Calculated properties

When CsScCdF6 (space group P312) is calculated with r²SCAN (remark: without LO-TO splitting), the highest Γ-point phonon frequency is 481 cm-1. When La3YAl8 (space group P3m1) is calculated with GGA-PBEsol (remark: without LO-TO splitting), the highest Γ-point phonon frequency is 337 cm-1. When LaZrTaO6 (space group P42nm) is calculated with r²SCAN (remark: without LO-TO splitting), the highest Γ-point phonon frequency is 811 cm-1. We ran HSE06 on W2RuNi (space group P4/mmm, No. 123) (remark: without LO-TO splitting) and found that its highest Γ-point phonon frequency is 250 cm-1. When AgAlSiSe4 (space group I-4) is calculated with GGA-PBEsol (remark: without LO-TO splitting), the highest Γ-point phonon frequency is 414 cm-1. We ran GGA-PBEsol on LaYV2O8 (space group I-4m2, No. 119) (at 6 GPa) (remark: without LO-TO splitting) and found that its highest Γ-point phonon frequency is 927 cm-1. When Hg3STe2 (space group P63mc) is calculated with GGA-PBEsol (remark: without LO-TO splitting), the highest Γ-point phonon frequency is 247 cm-1. We ran PBEsol+D3 on CsRbKSb (space group F-43m, No. 216) (remark: without LO-TO splitting) and found that its highest Γ-point phonon frequency is 101 cm-1. We ran GGA-PBEsol on SrScAs (space group P4/nmm) (remark: without LO-TO splitting) and found that its highest Γ-point phonon frequency is 284 cm-1. We ran HISS on TiMo2TaSi4 (space group Pmm2) (remark: without LO-TO splitting) and found that its highest Γ-point phonon frequency is 436 cm-1. When yttrium fluoroselenide (space group P-6m2, No. 187) is calculated with GGA-PBEsol (remark: without LO-TO splitting), the highest Γ-point phonon frequency is 341 cm-1. We ran HSE06 on ZnInAlSeTe3 (space group P1, No. 1) (remark: without LO-TO splitting) and found that its highest Γ-point phonon frequency is 337 cm-1.